DFT results

[r2SCAN on r2SCAN+rVV10 geometries] free-standing cubic (P-43m) HfO2(111) slab with 5 cation layers, double-sided H2O adsorption, 4 per side per 44 Å² cell (remark: the same calculation in r2SCAN+rVV10 missed its lab check; the film left that phase as it relaxed, and what it became depends on the search; the bare film was held to its symmetry): E_ads per H2O on the clean slab (negative if exothermic) = -1.204 eV
[r2SCAN on r2SCAN+rVV10 geometries] freestanding (110)-oriented tetragonal Hf0.5Zr0.5O2 (P42/nmc) thin film with a thickness of 4 cation layers, alternating Hf/Zr planes, 2 F substituting for each of 2 O per 26 Å² per side, indexed to a 3.6 × 3.6 × 5.2 Å cell (remark: not checked against measurements; the film left that phase as it relaxed, and what it became depends on the search; the bare film was held to its symmetry): ΔE_rxn per O exchanged for 2 F (clean-slab reference, HF consumed, H2O formed, negative if favored) = -3.144 eV